| Compound | Symmetry | System | Method | Remark | Result |
|---|---|---|---|---|---|
| cubic tantalum metal(111) surface | Im-3m | thickness t = 16.3 Å | GGA-PBE | - | N(E) within ~0.2 eV of EF 1.258 states/eV per atom |
| rock-salt MnO | Fm-3m | (001) surface, 10.8 Å film | PBE+U | not the ground state | N(E) within ~0.2 eV of EF 0.015 states/eV per atom; max. atomic spin moment ms 4.519 μB |
| NaCl-type lanthanum monoarsenide(110) surface | - | thickness t = 19.7 Å | GGA-PBE | - | N(E) within ~0.2 eV of EF 0.219 states/eV per atom |
| La2NiSi3 | P-6m2 | (11-20) surface, 8.1 Å film | LDA | - | N(E) within ~0.2 eV of EF 0.787 states/eV per atom |
| Nb2WMo2 | C2/m | - | GGA-PBEsol | - | N(E) within ~0.2 eV of EF 0.527 states/eV per atom |
| MnCoPtNi | - | (110) surface slab, ~8 Å thick, indexed on the ordered crystal's axes, outermost Mn replaced by Cu | AM05 | - | N(E) within ~0.2 eV of EF 1.151 states/eV per atom; spin polarization near the Fermi level -51.48 %; max. atomic spin moment ms 3.131 μB |
| monoclinic CoPtNiAl₃(110) surface | C2/m | thickness t = 9.7 Å | GGA-PBE | - | N(E) within ~0.2 eV of EF 0.492 states/eV per atom; max. atomic spin moment ms 0.000 μB |
| Hf3TiC4 | R-3m | (11-20) surface, 4.8 Å film | GGA-PBE | - | N(E) within ~0.2 eV of EF 0.469 states/eV per atom |